gaseous GaF3(SMe2), name: (dimethyl sulfide)trifluorogallium by ωB97X-D3(BJ) => Hirshfeld atomic charge of Ga 0.56 e, Hirshfeld charge per F atom -0.32 e, Hirshfeld charge on the dimethyl sulfide ligand 0.41 e
gaseous Ga(SMe)3⁺, doublet, cation of: tris(methanethiolato)gallium by ωB97X-D3(BJ) => Hirshfeld atomic charge of Ga 0.43 e, least positive Hirshfeld charge on one methanethiolato ligand 0.04 e, most positive Hirshfeld charge on one methanethiolato ligand 0.48 e, Hirshfeld spin on Ga 0.02, lowest Hirshfeld spin population on one methanethiolato ligand 0.02, highest Hirshfeld spin population on one methanethiolato ligand 0.95
gaseous GaMeF2⁺, doublet, cation of: difluoro(methyl)gallium by ωB97X-D3(BJ) => Hirshfeld atomic charge of Ga 0.98 e, Hirshfeld charge on the CH₃ ligand 0.40 e, Hirshfeld charge per F atom -0.19 e, Hirshfeld spin on Ga 0.18, Hirshfeld spin on the Me ligand 0.67, Hirshfeld spin on each F 0.07
gaseous GaCl2(SMe), name: dichloro(methanethiolato)gallium by ωB97X-D3(BJ) => Hirshfeld atomic charge of Ga 0.47 e, Hirshfeld charge per Cl atom -0.20 e, Hirshfeld charge on the methanethiolato ligand -0.08 e